silver hydrogen fluoride [P6₃/mmc, no. 194], +2.4% biaxial strain parallel to (0001), zero out-of-plane strain by WC → electron effective mass m* 0.60 m_0
K2 O5 Sn2 [C2/m, no. 12] by DFT-r2SCAN → electron effective mass m* 0.36 m_0
C28H24N2O4S4 [P-1], at 2 GPa by HSE06+D3(BJ) → electron effective mass m* 1.64 m_0
F3 N1 S1 [Pnma, no. 62], external pressure of 2 GPa by rev-vdW-DF2 → electron effective mass m* 0.81 m_0
Al1 Ga2 P3 [Cm, no. 8], (010) in-plane biaxial strain of +2% by PBEsol+D3(BJ) → electron effective mass m* 0.28 m_0
F1 I2 La1 [R3m, no. 160] by vdW-DF3-opt1 → electron effective mass m* 1.05 m_0
tin(II) sulfide, isolated sheet by DFT-r2SCAN (remark: doubtful: it relaxed to a cell whose proportions differ from the given one's by over 8%) → electron effective mass m* 0.26 m_0
calcium silicon nitride [I4̄2d, no. 122] by HSE12 → electron effective mass m* 1.10 m_0
C₁₄H₈N₂Se₃ [Pca2₁, no. 29], external pressure of 4 GPa by MS0 → electron effective mass m* 2.42 m_0
ordered Sc₀.₂Al₀.₈N [Immm, no. 71], -3.6% biaxial strain parallel to (001), zero out-of-plane strain by DFT-r2SCAN → electron effective mass m* 0.49 m_0
As2 Ba3 Bi1 Na3 [P6̄2m, no. 189], external pressure of 1.5 GPa by DFT-PBEsol → electron effective mass m* 0.22 m_0
Bi1 O2 Se1 Y1 [Cmcm, no. 63], +2.4% biaxial strain parallel to (100), zero out-of-plane strain by DFT-r2SCAN (remark: doubtful) → electron effective mass m* 0.54 m_0
Mo3 S6 Se2 W1 [Imm2, no. 44], external pressure of 2 GPa by GFN1-xTB (tight binding) (remark: doubtful: it relaxed to a cell whose proportions differ from the given one's by over 8%) → electron effective mass m* 0.85 m_0
Al1 Cu2 In1 S2 Se1 Te1 [P1, no. 1] by DFT-PBEsol → electron effective mass m* 0.10 m_0
Ag2 Rb2 Se4 Zr1 [C222, no. 21], external pressure of 4 GPa by DFT (LDA) → electron effective mass m* 0.31 m_0
Be4 Mg2 Se1 Te5 [Cm, no. 8] by mBJ (remark: doubtful) → electron effective mass m* 0.44 m_0